Calculated properties

4H-SiC in P63mc, interstitial B, 4H polytype, charge 0, spin 1/2, about Cs symmetry, nucleus: C with 1 B at 1.39 Å and 2 Si at 1.77 Å, with the most spin; r2SCAN on HSE06 geometries (remark: this charge is never the stable one; in a test radical the isotropic part was over 25% off the all-electron value); ¹³C Fermi contact term a 92.1 MHz; dipolar ¹³C hyperfine coupling constant T (A∥ = a_iso + 2T) 45.7 MHz